hexagonal ZrO was studied in r2SCAN, where its formation energy equals -2.90 eV/atom.
A random substitutional alloy of CdSnxSi1−xP2 (x = 0.633) (space group #122) was studied in r²SCAN+rVV10, where its formation energy equals -0.20 eV/atom.
Within r²SCAN+rVV10, monoclinic Au2 F11 H1 Mg1 (space group #14) is found to have a formation energy of -1.73 eV/atom.
Ga2TeSe2 (space group I41md) was studied in r²SCAN+rVV10, where its formation energy equals -0.60 eV/atom.
monoclinic Nb2 Pd1 S4 Se2 (space group #12) was studied in r²SCAN+rVV10, where its formation energy equals -0.91 eV/atom.
A random alloy of Cu0.254Pt0.746 (space group Fm-3m) was studied in r2SCAN, where its formation energy equals -0.09 eV/atom.
Within r²SCAN+U+rVV10, monoclinic Br5 Fe1 I1 (space group #15) is found to have a formation energy of -0.29 eV/atom.
tetragonal ordered Mg0.25Zn0.75Se (space group #121) was studied in r2SCAN, where its formation energy equals -0.99 eV/atom.